When In2MgTe4 in I-4 is calculated with r2SCAN+rVV10, the maximum phonon frequency is 272 1/cm, the highest zone-center longitudinal optical phonon frequency is 272 1/cm, the arithmetic mean of the phonon frequencies is 122 1/cm, the θD (from mean phonon frequency) is 233 K, the largest gap in the phonon spectrum is 55 1/cm and the vibrational zero-point energy is 22.6 meV/atom.
We ran r2SCAN+rVV10 on Ba2GeS4 in Pnma and found that its maximum phonon frequency is 445 1/cm, its highest zone-center longitudinal optical phonon frequency is 441 1/cm, its arithmetic mean of the phonon frequencies is 174 1/cm, its θD (from mean phonon frequency) is 334 K, its largest gap in the phonon spectrum is 132 1/cm and its vibrational zero-point energy is 32.3 meV/atom.
We ran r²SCAN on delafossite AlAgO2 in R-3m and found that its maximum phonon frequency is 820 1/cm, its highest zone-center longitudinal optical phonon frequency is 820 1/cm, its arithmetic mean of the phonon frequencies is 391 1/cm, its θD (from mean phonon frequency) is 750 K, its largest gap in the phonon spectrum is 0 1/cm and its vibrational zero-point energy is 72.7 meV/atom.
When K2(H6TeO6)(SeO4) in C2/c is calculated with r²SCAN, the maximum phonon frequency is 3395 1/cm, the highest zone-center longitudinal optical phonon frequency is 3392 1/cm, the arithmetic mean of the phonon frequencies is 752 1/cm, the θD (from mean phonon frequency) is 1443 K, the largest gap in the phonon spectrum is 1825 1/cm and the vibrational zero-point energy is 139.9 meV/atom.